At the ωB97M-V//ωB97X-D3(BJ) level, the gas-phase ligand exchange RuCp2 + AlCl3 → RuCpCl + AlCpCl2 shows a Eckart tunneling factor at the highest transition state (100 °C) of 1, a Eckart tunneling factor at the highest transition state (200 °C) of 1, a Eckart tunneling factor at the highest transition state (300 °C) of 1 and a Eckart tunneling factor at the highest transition state (400 °C) of 1.